{"compound": "K2HfTeO6", "space_group": "Fm-3m", "system": "-1.2% uniaxial strain along [001]", "method": "r2SCAN+D3(BJ)", "elastic strain energy [meV atom⁻¹]": 2.260, "axial stress under uniaxial loading (tensile positive) [GPa]": -4.829}
{"compound": "Hf2Ge", "space_group": "I4/mcm, tetragonal", "system": "-3% (001) biaxial strain, out-of-plane dimension fixed", "method": "PET-OMat-S (machine-learned potential)", "minimum optical phonon frequency ω_min at the Γ point (imaginary modes negative) [cm^-1]": 95.11}
{"compound": "Ta8Al", "space_group": "I4/mmm, tetragonal", "method": "MS0", "density of states within about 0.2 eV of the Fermi energy [states/eV per atom]": 1.025}
{"compound": "NaInTe2", "space_group": "P-3m1, trigonal", "method": "PET-OMat-S (machine-learned potential)", "E_form [eV per atom]": -0.54}
{"compound": "TiV3C2N2", "space_group": "I4/mmm, tetragonal", "method": "HSE06", "density of states within about 0.2 eV of the Fermi energy [states/eV per atom]": 0.472}
{"compound": "LiInTe2 (lithium indium ditelluride)", "space_group": "P-3m1, trigonal", "system": "under an applied pressure of 4 GPa", "method": "HSE06", "volume strain ε_V [%]": -8.881}
{"compound": "ScAg2Sb", "space_group": "P4/mmm, tetragonal", "method": "PBEsol", "Debye temperature from elastic constants [K]": 259.8}
{"compound": "MgCd4Hg3Se8", "space_group": "P3m1, trigonal", "method": "N12", "atomic volume [A^3/atom]": 28.6}
{"compound": "Ti3Pt3Ge2C", "space_group": "I-4m2, tetragonal", "method": "PBEsol", "remark": "doubtful", "low-frequency dielectric constant": 25.3}
{"compound": "Au2Te2S", "space_group": "C2/m", "method": "r2SCAN+SOC", "density of states within about 0.2 eV of the Fermi energy [states/eV per atom]": 0.238}
{"compound": "CuInSn", "space_group": "P4/nmm, tetragonal", "method": "PET-OMat-S (machine-learned potential)", "atomic volume [A^3/atom]": 22.2}
{"compound": "NaLaVO4", "space_group": "P4/nmm, tetragonal", "system": "uniaxial [001] strain of -0.75%", "method": "r2SCAN", "remark": "not the ground state", "minimum optical phonon frequency ω_min at the Γ point (imaginary modes negative) [cm^-1]": 68.04}
{"compound": "CdZn3Se3Te", "space_group": "Cm", "method": "rev-vdW-DF2", "remark": "doubtful: the gap is so narrow that the bands may be inverted", "hole conductivity effective mass (directional harmonic mean) [m_0]": 0.146}
{"compound": "MgBe2Se2S", "space_group": "Cc", "method": "PBEsol", "calculated band gap E_g [eV]": 2.67}
{"compound": "Li6AsBi", "space_group": "P-6m2, hexagonal", "method": "PBEsol", "elastic modulus C33 [GPa]": 80.94, "elastic modulus C44 [GPa]": 16.84, "Hill-averaged Poisson ratio": 0.184, "isotropic aggregate V_P [km/s]": 4.129, "isotropic aggregate V_S [km/s]": 2.569, "Debye temperature from elastic constants [K]": 320.9}
{"compound": "ScZrPd4Ga2", "space_group": "P-6m2", "method": "HSE06", "calculated band gap E_g [eV]": 0.00}